Computed values

[DFT-LDA] RhPt2Ga2 intermetallic in #164: near-Fermi-level density of states (DOS, window half-width ≈ 0.2 eV) = 0.206 states/eV per atom, shear modulus (VRH average) = 64.69 GPa, VRH-averaged elastic modulus E = 174.7 GPa, C11 = 287.2 GPa, C12 = 151.4 GPa, C13 = 147.3 GPa
[MACE-MPA-0 (machine-learned potential)] RbFeO6Cl in #149: shear modulus (VRH average) = 19.04 GPa, VRH-averaged elastic modulus E = 50.16 GPa, C11 = 96.22 GPa, C12 = 58.17 GPa, C13 = 6.16 GPa, C33 = 89.34 GPa
[PET-OMat-S (machine-learned potential)] PbSn in R-3m, -2% uniaxial strain along [1-100] (remark: without LO-TO splitting): highest phonon wavenumber at q = 0 (without LO–TO splitting) = 157 1/cm
[GGA-PBEsol] La4RuIrAg2 intermetallic in #6: bulk modulus B = 57 GPa
[PET-OMAD-S (machine-learned potential)] VW2B2 in P4/mbm: bulk modulus B = 296 GPa
[r²SCAN+D3(BJ)] ZrTiTe4 (zirconium titanium telluride) in #10, P = 1.5 GPa: lowest optical-branch frequency at the BZ center (negative for an imaginary mode) = 80.44 1/cm
[HSE] infinite-layer CaCuO2: volume = 11.7 Å^3/atom
[r²SCAN] AgGaSe2 (AGSe) in #166: formation energy per atom = -0.36 eV atom⁻¹ [observed: AgGaSe2 (I-42d): formation enthalpy -0.6203 eV/atom (298 K, EMF)]
[DFT-LDA] SrInSn4 in C2/m: near-Fermi-level density of states (DOS, window half-width ≈ 0.4 eV) = 0.419 states/eV per atom
[PET-OMat-S (machine-learned potential)] CsGaNH in #156: formation energy per atom = -0.05 eV atom⁻¹
[HSE] AgLi2PS4 in #121: computed minimum direct band gap = 3.755 eV
[TM] FrAgCu2Se2 (francium silver copper selenide) in #12, under biaxial strain of +1% in the (010) plane: computed minimum direct band gap = 1.463 eV
[r²SCAN] Li3Tl in Fm-3m: unit-cell edge length a = 6.641 Å, mass density = 5.107 g cm⁻³, mean distance to the closest neighbouring atom = 2.876 Å, minimum first-shell distance around Li = 2.876 Å, largest Li–ligand distance in the first coordination shell = 2.876 Å [observed: a = 6.671 Å (Fe3Al type (D0_3))]
[vdW-DF3-opt1] YPd2Ga intermetallic in #194, P = 9 GPa: near-Fermi-level density of states (DOS, window half-width ≈ 0.2 eV) = 0.500 states/eV per atom
[SG4] Ag2CdGeSeTe3 in #8, +2% [100] uniaxial strain: volume = 29.8 Å^3/atom
[GGA-PBEsol] Y2Co4AlGa3 in Amm2 (remark: without LO-TO splitting): highest phonon wavenumber at q = 0 (without LO–TO splitting) = 378 1/cm
[r²SCAN] CsYTe2 (cesium yttrium telluride) in #164: me* = 0.50 mₑ
[GGA-PBEsol] BaRuPb2O6 (barium ruthenium lead oxide) in #148: C13 = 47.85 GPa, C33 = 113.9 GPa, C44 = 27.29 GPa, largest on-site spin moment = 0.889 Bohr magnetons, Hill-averaged Poisson ratio = 0.379, longitudinal sound speed in the polycrystalline material = 3.610 km/s
[r²SCAN+D4] Na4TlI5 in Immm: formation energy per atom = -1.49 eV atom⁻¹
[r²SCAN] Be4S3O in P-43m (remark: without LO-TO splitting): highest phonon wavenumber at q = 0 (without LO–TO splitting) = 713 1/cm
[HSE] NaHgSbS4 in I-4: computed minimum direct band gap = 2.754 eV
[PET-MAD-S 1.6 (machine-learned potential)] In5N2As3 in #44: lowest optical-branch frequency at the BZ center (negative for an imaginary mode) = 50.93 1/cm
[CAM-B3LYP] In4BiSb3 (indium bismuth antimonide) in #215: computed minimum direct band gap = 1.690 eV
[HSE12] Ge3Si in #160, under biaxial strain of +2% in the (0001) plane: volume = 22.7 Å^3/atom
[WC] Cu3AsS4 in #215: near-Fermi-level density of states (DOS, window half-width ≈ 0.2 eV) = 0.319 states/eV per atom
[EV93] thortveitite-type scandium pyrogermanate: computed minimum direct band gap = 4.730 eV
[GGA-PBEsol] ZrNiP in P-6m2: formation energy per atom = -1.26 eV atom⁻¹
[PET-OMAD-S+D3(BJ) (machine-learned potential)] Sn4GeS4Se6 in #156 (remark: doubtful: it relaxed to a cell whose proportions differ from the given one's by over 8%): formation energy per atom = -0.40 eV atom⁻¹
[SevenNet-0 (machine-learned potential)] Na2BiInSe4 (sodium bismuth indium selenide) in #10: bulk modulus B = 34 GPa
[M05] Rb3NaCuI5 (rubidium sodium copper iodide) in #44: computed band-gap energy = 4.00 eV
[HSE] Zn3CdSb4P4 in #1 (remark: doubtful: it includes the strain energy of another functional's geometry): energy of mixing ΔE_mix (reference states: CdSbP and ZnSbP, both in space group C2) = 8.670 meV atom⁻¹
[vdW-DF2] Ti4AuC2Sb in P-6m2: volume = 15.6 Å^3/atom